compound; space group; case; theory; surface energy [J/m2]
Zr3TiSn4O12; Pm, no. 6; (100) slab; r²SCAN; 0.68
CaPtIn2; Cmcm; (112) surface; r²SCAN; 0.90
B20 MnSi; -; (110) slab; r²SCAN; 1.83
Sr6Mg23; Fm-3m, no. 225; (110) slab; r²SCAN; 0.69
ScNb4C4; C2/m, no. 12; (201) slab; r²SCAN; 2.28
CsHoCdTe3; Cmcm, no. 63; (130) slab; r²SCAN+rVV10; 0.39
YSiH; Cmcm, no. 63; (130) slab; r²SCAN; 1.02
TlAg(SeO4)2; C2/m, no. 12; (11-2) slab; r²SCAN; 0.37
ZnBe2Te3; Cc, no. 9; (22-1) slab; r²SCAN; 0.54
Hf5Ge3; I4/mcm, no. 140; (111) slab; r²SCAN; 1.88
Hf6Co16Ge7; Fm-3m, no. 225; (100) slab; r²SCAN; 2.15
Sr2RhHfO6; P21/c, no. 14; (112) slab; r²SCAN; 1.43
BaPdGa6; P4/mmm, no. 123; (102) slab; r²SCAN; 0.88
BaSrTi2O6; P4mm, no. 99; (100) slab; r²SCAN; 1.18
Nb8V; I4/mmm, no. 139; (107) slab; r²SCAN; 2.29
CdInAsS; Pca21; (100) surface; r²SCAN; 0.45